| compound | space group | functional | result |
|---|---|---|---|
| ordered Mg0.25Zn0.75Te | I-42m, tetragonal | PBEsol, with HSE06's band energies | weighted electron mobility, the mobility times the density-of-states mass to the power 3/2 44 cm²/(V s); electron mobility along c 830 cm²/(V s) |
| NdNaO2 | I41/amd, tetragonal | PBEsol, with HSE06's band energies | weighted electron mobility, the mobility times the density-of-states mass to the power 3/2 23 cm²/(V s); electron mobility along c, where the crystal is tetragonal, trigonal or hexagonal 81 cm²/(V s) |